SrW5Si3 (Imma, No. 74)
functional: DFT (r2SCAN)
net magnetic moment: 0.00 μB per atom

ordered Ta0.25Nb0.75N (P63/mmc, No. 194)
functional: DFT (r2SCAN)
net magnetic moment: 0.00 μB per atom

Cs2HgMnCl6 (I4/mmm, No. 139)
functional: hybrid DFT (HSE06)
net magnetic moment: 0.00 μB per atom

Mn7Ir4Ga (I-4m2)
functional: DFT (r2SCAN)
net magnetic moment: 0.34 μB per atom

YSe2F (P21/c)
functional: r2SCAN+rVV10
net magnetic moment: 0.00 μB per atom

Ba2V3(PF6)F18 (R32, No. 155)
functional: hybrid DFT (HSE06)
net magnetic moment: 0.00 μB per atom

La7Be3B39 (R3, No. 146)
functional: DFT (r2SCAN)
net magnetic moment: 0.00 μB per atom

Hg4Po3Te (Pm)
functional: r2SCAN+rVV10
net magnetic moment: 0.00 μB per atom

CsBaFe3O6 (P21, No. 4)
functional: r2SCAN+U
net magnetic moment: 0.00 μB per atom

magnesium tetraborate (Cc, No. 9)
functional: r2SCAN+rVV10
net magnetic moment: 0.00 μB per atom

Mn3Pd2Zn (C2/m, No. 12)
functional: DFT (r2SCAN)
net magnetic moment: 0.00 μB per atom

bismuth oxide (Cm, No. 8)
functional: DFT (r2SCAN)
net magnetic moment: 0.00 μB per atom

Sr4O3 (P4/nmm, No. 129)
functional: DFT (r2SCAN)
net magnetic moment: 0.00 μB per atom

PdCu (Cmcm, No. 63)
functional: DFT (r2SCAN)
net magnetic moment: 0.00 μB per atom

LaGeP2 (P1, No. 1)
functional: r2SCAN+rVV10
net magnetic moment: 0.00 μB per atom

Fe3S2Cl5 (Imm2, No. 44)
functional: r2SCAN+U+rVV10
net magnetic moment: 0.00 μB per atom

Cs2AgAlAs2 (P42/m, No. 84)
functional: r2SCAN+rVV10
net magnetic moment: 0.00 μB per atom

Zn4SnO5 (Pbca, No. 61)
functional: r2SCAN+rVV10
net magnetic moment: 0.00 μB per atom

KLaReTcO6 (C2/m, No. 12)
functional: hybrid DFT (HSE06)
net magnetic moment: 0.00 μB per atom

MgNi15Ge4 (P4/mmm, No. 123)
functional: DFT (r2SCAN)
remark: the magnetic order is undecided
net magnetic moment: 0.13 μB per atom

MoPO4 (Pnma, No. 62)
functional: DFT (r2SCAN)
net magnetic moment: 0.00 μB per atom

HfMoRu (Pmma)
functional: DFT (r2SCAN)
net magnetic moment: 0.00 μB per atom

Y2Cr2S5 (P-1)
functional: r2SCAN+rVV10
net magnetic moment: 0.00 μB per atom

Fe4Si5O5(PO4)(P2O7)5 (P1, No. 1)
functional: r2SCAN+U
remark: the magnetic order is undecided
net magnetic moment: 0.02 μB per atom

Th3SbAs3 (P-4)
functional: r2SCAN+rVV10
net magnetic moment: 0.00 μB per atom

TaOs8C (Cmcm, No. 63)
functional: DFT (r2SCAN)
net magnetic moment: 0.00 μB per atom

Cu3TiO4 (C2/m)
functional: r2SCAN+U
net magnetic moment: 0.00 μB per atom

YMg2PO6 (R-3, No. 148)
functional: r2SCAN+rVV10
net magnetic moment: 0.00 μB per atom

C20H2O10N20Se18 (P-1, No. 2)
functional: HSE06+D3
net magnetic moment: 0.00 μB per atom

CaGa2WTe6 (P1, No. 1)
functional: DFT (r2SCAN)
net magnetic moment: 0.00 μB per atom

BaTi3O7 (R-3m)
functional: r2SCAN+U
net magnetic moment: 0.00 μB per atom

LiGeSe (P-3m1, No. 164)
functional: DFT (PBEsol)
net magnetic moment: 0.00 μB per atom